First-principles data

orthorhombic Cd₆S₅Se (space group Pmmm, no. 47), neutral Cd vacancy (site 3 of 4), 24-site supercell
functional: DFT (PBEsol)
DOS within ~0.4 eV of EF: 0.488 states/eV per atom

trigonal Nb₂TiK₃O₉ (space group P3̄m1, no. 164), neutral Nb antisite on the K site (site 2 of 2), 30-site supercell
functional: HISS
DOS within ~0.4 eV of EF: 0.000 states/eV per atom

tetragonal CoIr₉Ti₂ (space group P4/mmm, no. 123), Au at the Ir position (site 1 of 4), 1 of 36 replaced
functional: r2SCAN meta-GGA
remark: not the ground state
DOS within ~0.4 eV of EF: 0.744 states/eV per atom
electron spin polarization in an energy window around EF: 1.92 %
M_tot per cell: 11.08 μ_B
maximum spin magnetic moment on a single atom: 2.041 μ_B

monoclinic AuPt₂CaO₆ (space group C2/m, no. 12)
functional: HSE03
DOS within ~0.4 eV of EF: 0.207 states/eV per atom

orthorhombic MnTe₂ (manganese ditelluride) (space group Cmcm, no. 63), neutral interstitial C atom, 24-site supercell
functional: r2SCAN+rVV10
DOS within ~0.4 eV of EF: 0.303 states/eV per atom
electron spin polarization in an energy window around EF: -3.33 %
M_tot per cell: 0.162 μ_B
maximum spin magnetic moment on a single atom: 3.765 μ_B

tetragonal Zn₄Sc₃La (space group P4/mmm, no. 123), Hf at the Sc position (site 2 of 3), 1 of 12 replaced
functional: HSE06 hybrid DFT
DOS within ~0.4 eV of EF: 0.656 states/eV per atom

trigonal In₂Pd₄Mg₃ (space group P3̄m1, no. 164), neutral In vacancy, 36-site supercell
functional: OFR2
DOS within ~0.4 eV of EF: 0.366 states/eV per atom

monoclinic In₄MgLiSr₆ (space group C2/m, no. 12)
functional: MVS
DOS within ~0.4 eV of EF: 0.620 states/eV per atom

orthorhombic PdTiP (space group Pnma, no. 62)
functional: DFT (PBEsol)
DOS within ~0.4 eV of EF: 0.737 states/eV per atom
VRH shear modulus G: 72.94 GPa
modulus of elasticity (Hill average): 194.3 GPa
polycrystalline Poisson's ratio ν (Hill average): 0.332
polycrystalline P-wave velocity: 6.279 km s⁻¹
polycrystalline transverse sound velocity: 3.151 km s⁻¹

rhombohedral MoZrTi₂C₄ (space group R3m, no. 160), Lu at the Zr position, 1 of 4 replaced
functional: AM05
DOS within ~0.4 eV of EF: 0.281 states/eV per atom

monoclinic TiZrSe₄ (space group P2/m, no. 10)
functional: r2SCAN+D3(BJ)+SOC
DOS within ~0.4 eV of EF: 0.215 states/eV per atom

rhombohedral Zn₄Sc₂YMg (space group R3̄m, no. 166), La at the Y position, 14.3% La-doped
functional: DFT (PBEsol)
DOS within ~0.4 eV of EF: 0.662 states/eV per atom

tetragonal Ga₄Zn₃Ba (space group P4/mmm, no. 123), Pb at the Ga position, 1 of 16 replaced
functional: BEEF-vdW
DOS within ~0.4 eV of EF: 0.369 states/eV per atom

Sc2AgGa (space group P4/mmm)
functional: vdW-DF2
DOS within ~0.4 eV of EF: 0.850 states/eV per atom

orthorhombic CoHfSi (space group Pnma, no. 62)
functional: AM05
DOS within ~0.4 eV of EF: 0.678 states/eV per atom

Mg4Au2Zn (space group R-3m), Sn substituting for Zn, 1 in 7
functional: r2SCAN meta-GGA
DOS within ~0.4 eV of EF: 0.288 states/eV per atom

Mo3VS6Se2 (space group Cm), neutral S vacancy (site 6 of 6), 24-atom cell
functional: HSE06+D3(BJ)
DOS within ~0.4 eV of EF: 0.087 states/eV per atom
electron spin polarization in an energy window around EF: -23.19 %
M_tot per cell: 1.983 μ_B
maximum spin magnetic moment on a single atom: 1.135 μ_B

hexagonal Ir₆WNb (space group P6̄m2, no. 187), neutral Ir vacancy (site 1 of 2), 24-site supercell
functional: SG4
DOS within ~0.4 eV of EF: 0.499 states/eV per atom

Sr2Au4CuSi3 (space group P-4m2), neutral Cu-on-Au antisite (site 1 of 3), 30-atom cell
functional: DFT (PBEsol)
DOS within ~0.4 eV of EF: 0.355 states/eV per atom

cubic Co₇Hf₄Ge₆ (space group Im3̄m, no. 229), In at the Hf position, 1 of 8 replaced
functional: DFT (PBEsol)
DOS within ~0.4 eV of EF: 0.506 states/eV per atom

orthorhombic Ga₂In₃MgO₈ (space group Imm2, no. 44)
functional: r2SCAN meta-GGA
DOS within ~0.4 eV of EF: 0.093 states/eV per atom
enthalpy of mixing ΔH_mix from the F4̄3m end members MgGa₅O₈ and MgIn₅O₈: 18.26 meV/atom

trigonal AlZr₃CN (space group P3̄m1, no. 164), neutral C vacancy, 36-site supercell
functional: HSE06 hybrid DFT
DOS within ~0.4 eV of EF: 0.355 states/eV per atom

MgSc2ZrO (space group P4/mmm), neutral Sc vacancy, 40-atom cell
functional: DFT (PBEsol)
DOS within ~0.4 eV of EF: 0.666 states/eV per atom

monoclinic Pt₃PdCr (space group Cm, no. 8)
functional: r2SCAN meta-GGA
DOS within ~0.4 eV of EF: 1.144 states/eV per atom
electron spin polarization in an energy window around EF: 36.39 %
VRH shear modulus G: 67.26 GPa
modulus of elasticity (Hill average): 182.8 GPa
maximum spin magnetic moment on a single atom: 3.284 μ_B
enthalpy of mixing ΔH_mix from the I4/m end members CrPd₄ and CrPt₄: -16.44 meV/atom

hexagonal Ti₃GeN₂ (space group P6₃/mmc, no. 194), As at the N position, 1 of 16 replaced
functional: r2SCAN meta-GGA
DOS within ~0.4 eV of EF: 0.468 states/eV per atom

PdNi2Se2 (space group C2/m)
functional: BEEF-vdW
DOS within ~0.4 eV of EF: 0.763 states/eV per atom

Ni2AuSe3 (space group P-3m1), In substituting for Au, 1 in 6
functional: v2-sregTM
DOS within ~0.4 eV of EF: 0.279 states/eV per atom

tetragonal NiCo₂O₄ (nickel cobalt oxide) (space group I4₁/amd, no. 141), Al at the Ni position, 1 of 4 replaced
functional: DFT (PBEsol)
DOS within ~0.4 eV of EF: 0.531 states/eV per atom
electron spin polarization in an energy window around EF: -53.16 %
M_tot per cell: 5 μ_B
maximum spin magnetic moment on a single atom: 1.203 μ_B

GeSi3C3Sn (space group Amm2), B substituting for C (4-fold site), 1 in 12
functional: r2SCAN-L
DOS within ~0.4 eV of EF: 0.064 states/eV per atom

orthorhombic Pb₃CoGd (space group Fmm2, no. 42)
functional: DFT (PBEsol)
DOS within ~0.4 eV of EF: 1.631 states/eV per atom
electron spin polarization in an energy window around EF: -65.10 %
maximum spin magnetic moment on a single atom: 6.915 μ_B

Cr (space group Im-3m), Co substituting for Cr, 3.12% Co
functional: SCAN+rVV10
remark: doubtful
DOS within ~0.4 eV of EF: 0.310 states/eV per atom
electron spin polarization in an energy window around EF: 31.80 %
M_tot per cell: 3.185 μ_B
maximum spin magnetic moment on a single atom: 2.012 μ_B

monoclinic Sc₈C₂N₃ (space group C2/m, no. 12), P at the C position, 1 of 4 replaced
functional: DFT (PBEsol)
DOS within ~0.4 eV of EF: 0.566 states/eV per atom